Relaxed structures from a DFT study of RhF6 adsorbed on Rh(111) precovered with 11.9 Al per nm²

They can include metastable forms and reference structures, such as a clean host or a free molecule. Learned potentials proposed many of the starting structures, and made any amorphous part.

A slab (Al12F6Rh65), relaxed in rev-vdW-DF2 with the first 32 atoms held:
83
Lattice="10.7803 0 0 -5.3901 9.336 0 0 0 25" pbc="T T F"
Rh 0 1.556 6
Rh 2.695 1.556 6
Rh 5.39 1.556 6
Rh 8.085 1.556 6
Rh -1.347 3.89 6
Rh 1.347 3.89 6
Rh 4.043 3.89 6
Rh 6.738 3.89 6
Rh -2.695 6.224 6
Rh 0 6.224 6
Rh 2.695 6.224 6
Rh 5.39 6.224 6
Rh -4.043 8.558 6
Rh -1.348 8.558 6
Rh 1.348 8.558 6
Rh 4.043 8.558 6
Rh 1.347 0.778 8.2
Rh 4.043 0.778 8.2
Rh 6.738 0.778 8.2
Rh 9.433 0.778 8.2
Rh 0 3.112 8.2
Rh 2.695 3.112 8.2
Rh 5.39 3.112 8.2
Rh 8.085 3.112 8.2
Rh -1.347 5.446 8.2
Rh 1.347 5.446 8.2
Rh 4.043 5.446 8.2
Rh 6.738 5.446 8.2
Rh -2.695 7.78 8.2
Rh 0 7.78 8.2
Rh 2.695 7.78 8.2
Rh 5.39 7.78 8.2
Rh 1.36 2.341 10.342
Rh 0.003 4.673 10.326
Rh -1.338 7.013 10.345
Rh 4.033 7 10.341
Rh 2.691 0.001 10.376
Rh 5.39 0.009 10.398
Rh 8.073 0.009 10.383
Rh 4.049 2.334 10.398
Rh 6.729 2.332 10.439
Rh 9.418 2.33 10.359
Rh 2.695 4.667 10.361
Rh 5.385 4.658 10.379
Rh 8.073 4.662 10.358
Rh -4.048 7.015 10.353
Rh 1.344 7.007 10.362
Rh -5.385 9.33 10.357
Rh -0.012 1.549 12.524
Rh -1.354 3.893 12.515
Rh -2.713 6.229 12.521
Rh 2.667 1.561 12.612
Rh 1.318 3.886 12.604
Rh 4.023 3.9 12.618
Rh -0.023 6.214 12.605
Rh 2.71 6.239 12.615
Rh 5.39 6.232 12.564
Rh -1.366 8.546 12.613
Rh -4.056 8.56 12.604
Rh 1.342 8.553 12.608
Rh 4.044 8.566 12.568
Rh 8.119 1.557 12.804
Rh 6.746 3.925 12.78
Rh 5.362 1.545 12.868
Al 1.26 2.165 14.543
Al -1.536 7.018 14.537
Al 3.718 0.601 14.558
Al 6.788 0.589 14.617
Al 9.818 0.602 14.588
Al 5.251 3.264 14.613
Al 8.334 3.286 14.626
Al -0.107 4.611 14.606
Al 2.704 4.644 14.571
Al 6.771 5.884 14.582
Al 1.333 7.035 14.564
Al 4.267 7.136 14.581
F 3.456 0.446 16.245
F 6.874 0.476 16.325
F 5.178 3.399 16.321
Rh 5.135 1.422 17.306
F 3.685 2.231 18.177
F -0.275 9.1 18.181
F 6.531 2.234 18.258

A slab (Al12F6Rh65), relaxed in rev-vdW-DF2 with the first 32 atoms held:
83
Lattice="10.7803 0 0 -5.3901 9.336 0 0 0 25" pbc="T T F"
Rh 0 1.556 6
Rh 2.695 1.556 6
Rh 5.39 1.556 6
Rh 8.085 1.556 6
Rh -1.347 3.89 6
Rh 1.347 3.89 6
Rh 4.043 3.89 6
Rh 6.738 3.89 6
Rh -2.695 6.224 6
Rh 0 6.224 6
Rh 2.695 6.224 6
Rh 5.39 6.224 6
Rh -4.043 8.558 6
Rh -1.348 8.558 6
Rh 1.348 8.558 6
Rh 4.043 8.558 6
Rh 1.347 0.778 8.2
Rh 4.043 0.778 8.2
Rh 6.738 0.778 8.2
Rh 9.433 0.778 8.2
Rh 0 3.112 8.2
Rh 2.695 3.112 8.2
Rh 5.39 3.112 8.2
Rh 8.085 3.112 8.2
Rh -1.347 5.446 8.2
Rh 1.347 5.446 8.2
Rh 4.043 5.446 8.2
Rh 6.738 5.446 8.2
Rh -2.695 7.78 8.2
Rh 0 7.78 8.2
Rh 2.695 7.78 8.2
Rh 5.39 7.78 8.2
Rh 1.345 2.344 10.332
Rh -1.344 7 10.336
Rh 4.032 7 10.332
Rh 0.001 -0.001 10.359
Rh 2.688 -0.001 10.354
Rh 5.395 0.013 10.382
Rh 8.077 0.013 10.384
Rh 4.054 2.337 10.382
Rh 6.735 2.336 10.446
Rh 9.417 2.335 10.384
Rh -0.006 4.668 10.355
Rh 2.696 4.668 10.355
Rh 5.393 4.656 10.382
Rh 8.077 4.657 10.382
Rh -4.046 7.009 10.354
Rh 1.344 7.007 10.355
Rh 2.681 1.555 12.545
Rh -2.705 6.236 12.547
Rh 5.384 6.237 12.545
Rh -1.363 8.561 12.547
Rh 0.001 1.551 12.552
Rh -1.35 3.894 12.6
Rh 1.342 3.87 12.603
Rh 4.028 3.898 12.616
Rh -0.026 6.239 12.605
Rh 2.71 6.239 12.603
Rh -4.048 8.561 12.608
Rh 1.343 8.558 12.6
Rh 4.048 8.56 12.552
Rh 5.343 1.538 12.839
Rh 6.73 3.939 12.838
Rh 8.124 1.534 12.856
Al 3.609 0.538 14.575
Al 9.846 0.539 14.581
Al 6.721 0.58 14.622
Al 1.342 2.101 14.577
Al 5.215 3.214 14.625
Al 8.248 3.225 14.622
Al -0.038 4.648 14.556
Al 2.72 4.654 14.567
Al 6.73 5.941 14.575
Al 1.346 7.045 14.556
Al -1.555 7.122 14.571
Al 4.242 7.123 14.577
F 6.712 0.36 16.321
F 4.997 3.34 16.321
F 8.436 3.344 16.32
Rh 6.721 2.345 17.288
F 5.297 1.519 18.185
F 8.151 1.519 18.176
F 6.725 3.991 18.185

A slab (Al12F6Rh65), relaxed in rev-vdW-DF2 with the first 32 atoms held:
83
Lattice="10.7803 0 0 -5.3901 9.336 0 0 0 25" pbc="T T F"
Rh 0 1.556 6
Rh 2.695 1.556 6
Rh 5.39 1.556 6
Rh 8.085 1.556 6
Rh -1.347 3.89 6
Rh 1.347 3.89 6
Rh 4.043 3.89 6
Rh 6.738 3.89 6
Rh -2.695 6.224 6
Rh 0 6.224 6
Rh 2.695 6.224 6
Rh 5.39 6.224 6
Rh -4.043 8.558 6
Rh -1.348 8.558 6
Rh 1.348 8.558 6
Rh 4.043 8.558 6
Rh 1.347 0.778 8.2
Rh 4.043 0.778 8.2
Rh 6.738 0.778 8.2
Rh 9.433 0.778 8.2
Rh 0 3.112 8.2
Rh 2.695 3.112 8.2
Rh 5.39 3.112 8.2
Rh 8.085 3.112 8.2
Rh -1.347 5.446 8.2
Rh 1.347 5.446 8.2
Rh 4.043 5.446 8.2
Rh 6.738 5.446 8.2
Rh -2.695 7.78 8.2
Rh 0 7.78 8.2
Rh 2.695 7.78 8.2
Rh 5.39 7.78 8.2
Rh -1.345 2.333 10.344
Rh 0.011 4.673 10.345
Rh 8.07 4.665 10.345
Rh -1.342 7.013 10.336
Rh 1.348 6.994 10.348
Rh 4.032 6.994 10.344
Rh 2.688 0.006 10.38
Rh 5.387 0.012 10.381
Rh 8.077 0.003 10.354
Rh 1.36 2.347 10.369
Rh 4.044 2.338 10.416
Rh 6.726 2.335 10.421
Rh 2.693 4.665 10.39
Rh 5.381 4.657 10.388
Rh -4.048 7.02 10.353
Rh -5.382 9.334 10.365
Rh -1.372 3.89 12.497
Rh -2.715 6.228 12.51
Rh 1.341 8.56 12.537
Rh -0.018 1.551 12.56
Rh 2.68 1.552 12.65
Rh -0.026 6.245 12.601
Rh 2.698 6.247 12.643
Rh 5.387 6.232 12.556
Rh -4.058 8.561 12.604
Rh -1.367 8.554 12.595
Rh 4.041 8.564 12.576
Rh 8.107 1.547 12.656
Rh 1.306 3.896 12.698
Rh 4.031 3.896 12.674
Rh 6.75 3.92 12.775
Rh 5.398 1.535 12.862
Al -0.229 4.684 14.548
Al -1.589 7.061 14.527
Al 6.933 0.533 14.615
Al 3.824 0.602 14.568
Al 9.78 0.578 14.629
Al 1.281 2.117 14.559
Al 8.336 3.15 14.6
Al 5.314 3.227 14.638
Al 2.726 4.669 14.601
Al 6.77 5.853 14.568
Al 1.311 7.126 14.599
Al 4.273 7.119 14.585
F 2.141 3.285 15.798
F 3.885 0.339 16.274
F 5.527 3.21 16.355
Rh 3.667 2.349 17.107
F 2.027 1.609 17.703
F 3.47 4.098 17.802
F 4.853 1.623 18.352

A slab (Al12F6Rh65), relaxed in rev-vdW-DF2 with the first 32 atoms held:
83
Lattice="10.7803 0 0 -5.3901 9.336 0 0 0 25" pbc="T T F"
Rh 0 1.556 6
Rh 2.695 1.556 6
Rh 5.39 1.556 6
Rh 8.085 1.556 6
Rh -1.347 3.89 6
Rh 1.347 3.89 6
Rh 4.043 3.89 6
Rh 6.738 3.89 6
Rh -2.695 6.224 6
Rh 0 6.224 6
Rh 2.695 6.224 6
Rh 5.39 6.224 6
Rh -4.043 8.558 6
Rh -1.348 8.558 6
Rh 1.348 8.558 6
Rh 4.043 8.558 6
Rh 1.347 0.778 8.2
Rh 4.043 0.778 8.2
Rh 6.738 0.778 8.2
Rh 9.433 0.778 8.2
Rh 0 3.112 8.2
Rh 2.695 3.112 8.2
Rh 5.39 3.112 8.2
Rh 8.085 3.112 8.2
Rh -1.347 5.446 8.2
Rh 1.347 5.446 8.2
Rh 4.043 5.446 8.2
Rh 6.738 5.446 8.2
Rh -2.695 7.78 8.2
Rh 0 7.78 8.2
Rh 2.695 7.78 8.2
Rh 5.39 7.78 8.2
Rh 0.001 0 10.362
Rh -1.347 2.348 10.351
Rh 4.036 2.349 10.352
Rh 6.734 2.336 10.364
Rh 1.345 2.362 10.363
Rh -2.685 4.667 10.351
Rh 0.013 4.678 10.411
Rh 2.678 4.678 10.415
Rh 5.373 4.666 10.352
Rh -4.044 7.009 10.355
Rh -1.324 6.989 10.366
Rh 1.346 6.986 10.411
Rh 4.017 6.99 10.363
Rh -2.702 9.334 10.355
Rh 0.006 9.328 10.351
Rh 2.683 9.329 10.351
Rh -0.013 1.546 12.549
Rh 2.698 1.544 12.547
Rh 5.402 6.228 12.547
Rh 4.045 8.575 12.549
Rh 5.368 1.549 12.611
Rh 8.096 1.55 12.615
Rh -1.38 3.88 12.598
Rh 4.065 3.877 12.614
Rh 6.733 3.912 12.612
Rh -2.72 6.232 12.553
Rh -4.051 8.563 12.596
Rh -1.367 8.575 12.553
Rh 1.34 8.591 12.598
Rh 1.345 3.846 12.808
Rh 2.732 6.249 12.807
Rh -0.049 6.252 12.813
Al 3.81 0.651 14.595
Al 6.727 0.743 14.582
Al 9.651 0.652 14.592
Al 1.343 1.88 14.558
Al 5.353 3.133 14.589
Al 8.111 3.139 14.582
Al -0.172 4.569 14.588
Al 2.852 4.578 14.596
Al 6.731 5.712 14.595
Al -1.739 7.228 14.562
Al 1.348 7.199 14.588
Al 4.434 7.234 14.557
F -0.36 4.455 16.289
F 3.077 4.456 16.292
F 1.359 7.433 16.288
Rh 1.356 5.449 17.259
F -0.075 6.273 18.149
F 1.351 3.802 18.157
F 2.78 6.274 18.159
